| Compound | Symmetry | Functional | Result |
|---|---|---|---|
| Zr2Nb2Ru | I4/mmm | r²SCAN | unscreened free-carrier plasma energy ħω_p 4.86 eV; lowest bare plasma energy over all polarisations 2.69 eV; lowest bulk plasmon energy 11.01 eV; localised surface plasmon Q factor (−ε_1/ε_2) for 633 nm light 0.03; solar-weighted absorptance of an optically thick sample 36 %; fraction of daylight transmitted by a 10-nm-thick film 17 % |
| Sr3Pt2Bi3 | Cmcm | r2SCAN+rVV10 | unscreened free-carrier plasma energy ħω_p 2.49 eV; lowest bare plasma energy over all polarisations 2.11 eV; lowest bulk plasmon energy 12.14 eV; solar-weighted absorptance of an optically thick sample 56 %; fraction of daylight transmitted by a 10-nm-thick film 34 %; energy width ΔE of the hyperbolic window 0.00 eV |